When orthorhombic BaGaK in Cmcm is calculated with r2SCAN, the incompressibility is 8 GPa.
In the lab, AgGaSe2 (I-42d) shows a density of 5.84 g/cm³ (chalcopyrite, X-ray) and a cohesive energy of 3.651 eV per atom (mass spectrometry). When chalcopyrite AgGaSe2 in I-42d is calculated with r2SCAN+rVV10, the ρ is 5.68 g/cm3, the ΔE vs. competing phases is -29 meV atom⁻¹ and the cohesive energy Ec is 3.40 eV per atom.
When orthorhombic In3Pt4Sr2 in Cmce is calculated with r2SCAN, the average volume per atom is 21.6 Å³/atom.
When Tl5Cd2Te5 in C2/m is calculated with r2SCAN+rVV10, the net magnetic moment μ is 0.00 μB/atom.
When tr3-CaSi2 is calculated with rev-vdW-DF2, the net magnetic moment μ is 0.00 μB/atom.
When the (11-22) face of hexagonal In3Sb3Zr10 in P-62m is calculated with r2SCAN, the specific surface energy is 1.53 J/m^2.
When the (001) face of monoclinic GdO6RuSr2 in P2_1/c is calculated with r2SCAN, the specific surface energy is 1.15 J/m^2.
We ran r2SCAN with independent particles and HSE06's gap, at long wavelengths on Ga2SbAs in I-42d (gap: HSE06, wavelength: 589, thickness: 500) and found that its long-wavelength refractive index (IPA) is 3.467 and its long-wavelength birefringence in the independent-particle approximation is 0.000.